First-principles data

Nb1 Se4 Y1 [I4₁/a]
functional: r2SCAN meta-GGA
theoretical electronic band gap: 0.7 eV

C1 Si2(110) surface [I4₁/amd], t_film = 4.6 Å
functional: r2SCAN meta-GGA
nearest-neighbor distance averaged over all atoms: 1.817 Å
film thickness (nucleus to nucleus): 3.333 Å
separation of the closest pair of atoms: 1.745 Å

Fe2HfF8 [I-42m], (110) surface, 3.5 Å film
functional: r2SCAN+rVV10
remark: doubtful: the cell isn't fully relaxed
CBM depth below vacuum: 5.6 eV

Ge2 O7 Y2 [C2/m]
functional: MACE-MPA-0 (machine-learned potential)
shear modulus (VRH average): 44.04 GPa
isotropic Young's modulus in the Voigt–Reuss–Hill (VRH) scheme: 117.7 GPa
Hill-averaged Poisson ratio: 0.337
longitudinal wave speed c_L in a polycrystal: 6.285 km s⁻¹
aggregate shear-wave velocity V_S: 3.119 km s⁻¹
Debye temperature from elastic constants: 427.3 K

Bi2 Pb2 Po2 S3 [P3̄m1], selenium substituting for polonium, sublattice concentration 1/8
functional: optB86b-vdW
remark: doubtful: it includes the strain energy of another functional's geometry
energy of substitution: -0.4 eV

ordered Ta₀.₈Nb₀.₂C(001) surface [I4/m], t_film = 4.4 Å
functional: DFT (PBEsol)
remark: doubtful
DOS near E_F (about ±0.2 eV): 0.319 states/eV per atom

Cr1 Mo2 W1(110) surface [F4̄3m], t_film = 8.7 Å
functional: DFT (PBEsol)
remark: doubtful
surface formation energy: 3.3 J m-2

Cu1 In1 Pd2 Sc4 [R3̄m], neutral indium-on-palladium antisite defect, 32-atom cell, μ_i = μ_i(pure element)
functional: HSE06 hybrid DFT
remark: doubtful: it includes the strain energy of another functional's geometry
formation enthalpy: 1.2 eV

HfTiGe [I4/mmm]
functional: optPBE-vdW
DOS near E_F (about ±0.2 eV): 0.917 states/eV per atom

In2 Mg1 Se4 [I4̄2m], sulfur substituting for selenium, 5% S doping
functional: DD-RSH-CAM
remark: doubtful: the k-mesh, or the interpolation on it, may be too coarse
theoretical largest gap near E_F: 2.495 eV
theoretical HOMO-LUMO gap: 2.495 eV

ordered AlAs₀.₂₅Sb₀.₇₅ [I4̄2m]
functional: r2SCAN meta-GGA
conduction-band effective mass: 0.24 mₑ

Ni1 Pd12 Sn3 [P4/mmm], neutral palladium vacancy (site 1 of 5), 32-atom simulation cell
functional: r2SCAN meta-GGA
DOS near E_F (about ±0.4 eV): 0.607 states/eV per atom
DOS spin polarization near E_F: -19.40 %
total spin magnetic moment of the cell: 3.64 μB
largest local spin magnetic moment μ_spin: 1.105 μB

Fe1 Ge3 V4(101) surface [I4/mcm], t_film = 8.5 Å
functional: DFT (PBEsol)
magnetic moment per atom: 0.2 μB/atom

ceria (CeO₂) [Fm3̄m], hafnium substituting for cerium, sublattice concentration 1/8
functional: HSE06 hybrid DFT
remark: doubtful: it includes the strain energy of another functional's geometry
energy of substitution: 0.9 eV

langasite-type Ba₃Ga₃Si₂NbO₁₄, antimony substituting for silicon, sublattice concentration 1/4
functional: BLYP
remark: doubtful: it includes the strain energy of another functional's geometry
energy of substitution: 6.6 eV

Ca6NiAs2 [P-62m]
functional: PBEsol+DMFT
maximum dynamically screened moment of a d shell in the paramagnetic state: 0.022 μB
instantaneous d-shell moment (maximum over sites): 0.883 μB
mass enhancement m*/m: 1.018

Ag1 Sc1 Sr1 Te3 [Cmcm]
functional: PET-OMat-S+D3(BJ) (machine-learned potential)
formation energy per atom: -1.1 eV/atom

B2 Ba2 Ca1 S6 [C2/m]
functional: MS-PBEl
conduction-band effective mass: 0.88 mₑ

Au3 La1 Sr1(001) surface [Cmcm], t_film = 9.1 Å
functional: r2SCAN meta-GGA
nearest-neighbor distance averaged over all atoms: 2.929 Å
film thickness (nucleus to nucleus): 7.105 Å
separation of the closest pair of atoms: 2.696 Å

Pd4 Pt5(001) surface [Immm], t_film = 11.7 Å
functional: r2SCAN meta-GGA
surface formation energy: 2.0 J m-2

Co6 Ni1 Pd1(112̄0) surface [P3m1], t_film = 5.0 Å
functional: HSE06 hybrid DFT
theoretical electronic band gap: 0.0 eV

Mo5 Ta4(110) surface [I4/mmm], t_film = 6.8 Å
functional: MS0
DOS near E_F (about ±0.2 eV): 1.041 states/eV per atom

Hf3 Pd3 Zn2 [P6₃/mcm], nickel substituting for zinc, sublattice concentration 1/8
functional: r2SCAN meta-GGA
energy of substitution: 0.7 eV

Ca2Pt3AgGe4 [P-4m2]
functional: DFT (PBEsol)
DOS near E_F (about ±0.4 eV): 0.447 states/eV per atom

Ag2 Ba1 Ca1 Zn2 [P3̄m1]
functional: GAM
remark: doubtful: it includes the strain energy of another functional's geometry
formation energy per atom: 0.0 eV/atom

Au1 Pd8 Zn2 [Immm], aluminum substituting for zinc, sublattice concentration 1/6
functional: r2SCAN meta-GGA
energy of substitution: -1.4 eV

MnRu2As [P4/mmm], neutral Mn vacancy, 32-atom cell
functional: PBEsol+DMFT
maximum dynamically screened moment of a d shell in the paramagnetic state: 3.450 μB
instantaneous d-shell moment (maximum over sites): 3.640 μB

Ir1 Mg6 Pd2 [P3̄m1], neutral palladium vacancy, 36-atom cell, μ_i = μ_i(pure element)
functional: AM05
remark: doubtful: it includes the strain energy of another functional's geometry
formation enthalpy: 2.0 eV

At1 Co1 O6 Ra1 [P312]
functional: optB86b-vdW+U
remark: doubtful
theoretical largest gap near E_F: 1.358 eV

Al3 Cu1 Fe2(110) surface [P4/mmm], t_film = 6.1 Å
functional: r2SCAN meta-GGA
DOS near E_F (about ±0.2 eV): 0.510 states/eV per atom
DOS spin polarization near E_F: -46.84 %
largest local spin magnetic moment μ_spin: 2.533 μB

Ga1 Ni2 Si1 [P4/mmm]
functional: r2SCAN meta-GGA
DOS near E_F (about ±0.4 eV): 0.244 states/eV per atom

TaPt2Ni [Pmmn]
functional: DFT (PBEsol)
DOS near E_F (about ±0.4 eV): 0.549 states/eV per atom